Computed values

Task: estimate the r²SCAN result for DyCoCd (space group Cmcm).
Answer: density ρ 8.98 g/cm3, energy relative to competing phases 19 meV/atom and D(EF) 0.37 per eV per atom

Q: What does r²SCAN give for rhombohedral La4O12Ti3 (space group No. 148)?
A: The density ρ is 6.32 g/cm3, the energy relative to competing phases is 10 meV/atom and the cohesion energy is 7.00 eV/atom.

Q: What does r2SCAN+rVV10 give for monoclinic GeK2Se4 (space group No. 14)?
A: The density ρ is 3.73 g/cm3, the energy relative to competing phases is -19 meV/atom and the cohesion energy is 3.27 eV/atom.
In experiments on GeK2Se4 (monoclinic), the density is 3.65 g/cm³ (X-ray density).

Q: What does r²SCAN give for monoclinic LiO2Tl3 (space group No. 12)?
A: The density ρ is 8.81 g/cm3, the energy relative to competing phases is 16 meV/atom and the cohesion energy is 3.22 eV/atom.

Task: estimate the r2SCAN+rVV10 result for triclinic CdC2O2N2H6I2 (space group No. 2).
Answer: density ρ 3.37 g/cm3, energy relative to competing phases 87 meV/atom and cohesion energy 3.86 eV/atom

Q: What does r²SCAN give for tetragonal ErGeTi (space group No. 129)?
A: The density ρ is 7.77 g/cm3, the energy relative to competing phases is -52 meV/atom and the D(EF) is 0.39 per eV per atom.

Q: What does r2SCAN+rVV10 give for cubic Hg12Sn (space group No. 204)?
A: The density ρ is 13.01 g/cm3, the cohesion energy is 0.92 eV/atom and the D(EF) is 0.21 per eV per atom.

Task: estimate the r²SCAN result for NiAs-type CoSb (space group P63/mmc).
Answer: density ρ 8.96 g/cm3, energy relative to competing phases 68 meV/atom and D(EF) 0.49 per eV per atom
Measurements on it find a density of 8.8 g/cm³.

Task: estimate the r2SCAN+rVV10 result for monoclinic BCl5Y4 (space group No. 12).
Answer: density ρ 3.75 g/cm3, energy relative to competing phases 10 meV/atom, cohesion energy 5.03 eV/atom and D(EF) 0.35 per eV per atom

Task: estimate the r²SCAN result for monoclinic Se7Sn5 (space group No. 12).
Answer: density ρ 5.74 g/cm3, energy relative to competing phases 29 meV/atom, cohesion energy 3.24 eV/atom and D(EF) 0.17 per eV per atom

Q: What does r2SCAN+rVV10 give for La2CrN3 (space group Immm)?
A: The density ρ is 6.79 g/cm3, the energy relative to competing phases is 44 meV/atom, the cohesion energy is 5.75 eV/atom and the D(EF) is 0.24 per eV per atom.

Task: estimate the r²SCAN result for monoclinic As32Be16RhSn15 (space group No. 3).
Answer: density ρ 5.22 g/cm3, energy relative to competing phases 36 meV/atom, cohesion energy 3.47 eV/atom and D(EF) 0.00 per eV per atom